First-principles data

WMoCaBaO8 (space group I-4)
functional: DFT (LDA)
electron effective mass m*: 2.24 m₀

Si2CGe (100) (space group Pmn21), 10.1 Å film
functional: MACE-MPA-0 (machine-learned potential)
surface energy σ: 1.02 J m⁻²

PbSrO3 (space group Imma)
functional: DFT (r2SCAN)
electron effective mass m*: 0.42 m₀

ScYN2 (010) (space group C2/m), 5.0 Å film
functional: MACE-MPA-0 (machine-learned potential)
surface energy σ: 2.41 J m⁻²

CdMgS2 (11-20) (space group R3m), 6.1 Å film
functional: DFT (r2SCAN)
CBM depth below vacuum: 3.43 eV

AlBNAs (space group P-6m2)
functional: PBE+D3(BJ)
mean atomic volume: 15.0 Å³ per atom

K2NiF4-type MnSr2O4, neutral Sr-site vacancy (V_Sr), 28-atom cell
functional: DFT (r2SCAN)
average outward displacement of the defect's nearest neighbors: 0.083 angstrom
maximum atomic displacement in the host lattice: 0.212 angstrom

Ti2SiGe (010) (space group C2/m), 3.7 Å film
functional: DFT (PBE)
average nearest-neighbor distance ⟨dNN⟩: 2.625 angstrom
separation of the film's two opposite outermost atomic planes: 2.372 angstrom
shortest interatomic contact: 2.541 angstrom

AlNi2Hf2 (100) (space group P4/mbm), 10.5 Å film
functional: PET-OMat-S (machine-learned potential)
surface energy σ: 2.02 J m⁻²

Ge3Si5 (space group Amm2), neutral H interstitial, 32-atom cell, Si-rich
functional: DFT (r2SCAN)
formation enthalpy: 1.63 eV

GeSi3 (11-20) (space group R3m), 3.9 Å film, hydrogen-capped
functional: HSE06@PBE
calculated Eg (direct): 2.850 eV

PbCaF4 (010) (space group P21/m), 3.8 Å film
functional: PBEsol+D3
CBM depth below vacuum: 1.78 eV

MoTaS3Te (space group P3m1), neutral antisite Te on the Mo sublattice (Te_Mo), 24-atom cell
functional: optB88-vdW
D(E) averaged from about 0.4 eV below to about 0.4 eV above EF: 0.478 states/eV per atom

PbTi3 (space group P63/mmc)
functional: DFT (PBEsol)
mean atomic volume: 17.9 Å³ per atom

wurtzite AlP (10-10), 10.0 Å film
functional: AM05
surface energy σ: 0.83 J m⁻²

TiGeO4 (010) (space group Cmmm), 9.6 Å film
functional: PBE0
calculated bandgap energy: 3.10 eV